Computed values

Calculations on Ba2Au5As3 in P-4m2, tetragonal with HSEsol yield a density of states within about 0.4 eV of the Fermi energy of 0.263 states/eV per atom.
Calculations on NbVMo6 in P4/mmm with OFR2 yield a density of states within about 0.4 eV of the Fermi energy of 0.550 states/eV per atom.